DFT results

Within PBEsol on HSE06 geometries, a N–Al defect pair (NSi–AlSi) in Si (charge -1, spin 1/2, about Cs symmetry, nucleus: Si with 4 Si at 2.36 Å, 5.87 Å from the atom with the most spin) is found to have a N↑ − N↓ in the atom's Voronoi cell of 0.017 electrons.